First-principles data

Crystal & Space group & Theory & Result \\
\hline
La$_{2}$Ni$_{6}$GaSi (lanthanum nickel gallium silicide) & C2/m & r²SCAN & mean atoms-in-molecules (AIM) charge on La 1.51 e; mean atoms-in-molecules (AIM) charge on Ni -0.49 e; mean atoms-in-molecules (AIM) charge on Ga -0.11 e; mean atoms-in-molecules (AIM) charge on Si 0.01 e \\
C$_{6}$H$_{18}$MnN$_{4}$Se$_{3}$Sn & P$\bar{1}$ & r2SCAN+rVV10 & mean atoms-in-molecules (AIM) charge on N -1.17 e; mean atoms-in-molecules (AIM) charge on H 0.15 e; mean atoms-in-molecules (AIM) charge on Mn 1.35 e; mean atoms-in-molecules (AIM) charge on Sn 1.26 e; mean atoms-in-molecules (AIM) charge on C 0.33 e; mean atoms-in-molecules (AIM) charge on Se -0.87 e \\
KSrCrF$_{6}$ (potassium strontium chromium fluoride) & P$\bar{3}$1c & r2SCAN+U & mean atoms-in-molecules (AIM) charge on K 0.91 e; mean atoms-in-molecules (AIM) charge on Sr 1.74 e; mean atoms-in-molecules (AIM) charge on Cr 2.05 e; mean atoms-in-molecules (AIM) charge on F -0.78 e \\
dibarium magnesium disilicate (Ba$_{2}$MgSi$_{2}$O$_{7}$) & C2/c & r²SCAN & mean atoms-in-molecules (AIM) charge on Ba 1.65 e; mean atoms-in-molecules (AIM) charge on Mg 1.75 e; mean atoms-in-molecules (AIM) charge on Si 3.30 e; mean atoms-in-molecules (AIM) charge on O -1.66 e \\
CaP$_{7}$ (calcium phosphide) & P2$_{1}$/c & r²SCAN & mean atoms-in-molecules (AIM) charge on Ca 1.49 e; mean atoms-in-molecules (AIM) charge on P -0.21 e \\
RbBa$_{2}$BiO$_{5}$ (rubidium barium bismuth oxide) & Immm & r²SCAN & mean atoms-in-molecules (AIM) charge on Rb 0.85 e; mean atoms-in-molecules (AIM) charge on Ba 1.54 e; mean atoms-in-molecules (AIM) charge on Bi 2.51 e; mean atoms-in-molecules (AIM) charge on O -1.29 e \\
Ti-Pt-Ga compound Ti$_{2}$PtGa & P4/mmm & r²SCAN & mean atoms-in-molecules (AIM) charge on Ti 1.26 e; mean atoms-in-molecules (AIM) charge on Pt -1.79 e; mean atoms-in-molecules (AIM) charge on Ga -0.72 e \\
Ir6Zn5Ge & Cmmm & r²SCAN & mean atoms-in-molecules (AIM) charge on Ir -0.66 e; mean atoms-in-molecules (AIM) charge on Zn 0.63 e; mean atoms-in-molecules (AIM) charge on Ge 0.77 e \\